Computed values

crystal  theory  remark  intrinsic activation energy of the surface step, from the adsorbed reactant [eV]
Mo(C2H4)Br3* fragmentation step giving MoBr3* + C2H4* on an Mo(110) slab  r²SCAN+rVV10//rev-vdW-DF2  the same calculation in rev-vdW-DF2 missed its lab check; a lower path, on which other bonds change too, may exist; a reactant or product has no intact minimum; further bonds break past the saddle  0.87
cyclo[C(CHCH3)CHCHCHCHCH]_ads → cyclo[C(CHCH2)CHCHCHCHCH]_ads + H_ads at the ruthenium (10-11) surface  optB88-vdW//rev-vdW-DF2  the same calculation in rev-vdW-DF2 missed its lab check  0.51